DFT-r2SCAN predicts that BaCrNbO6Sr (F-43m, #216) (remark: not the ground state) has an elastic Debye temperature θ_D of 605.9 K.
rigid-ion Morse (force field) gives SrMg5O6 (C2/m) an elastic Debye temperature θ_D of 643.9 K.